DFT results

r²SCAN+rVV10 predicts that the etch step (*O)2(*SiH)SiF + HF(g) → (*O)(*SiH)SiF2 + *OH (HF breaking the Si-O back bond; O inserted in two of its back bonds) on Si(100)-(2×1), with one H on each dimer atom (1.18 nm² cell) has a length of the new silicon–fluorine bond in the reaction product of 1.61 Å and a length of the new oxygen–hydrogen bond in the reaction product of 0.96 Å.